ScInGa2O6 (space group P-3m1) was studied in MACE-MPA-0+D3(BJ) (machine-learned potential), where its formation energy per atom equals -2.43 eV/atom.